Simulation summary

GFN1-xTB (tight binding) gives ordered Mo₀.₇₅W₀.₂₅SeS in Cm (remark: doubtful: it includes the strain energy of another functional's geometry) an energy relative to the composition-weighted average of Mo₃WS₈ and Mo₃WSe₈ in their Imm2 forms of -21.31 meV/atom.

rVV10 gives ordered Mo₀.₇₅W₀.₂₅Se₀.₂₅S₁.₇₅ in Cm an energy relative to the composition-weighted average of Mo₃WS₈ and Mo₃WSe₈ in their Imm2 forms of -0.241 meV/atom.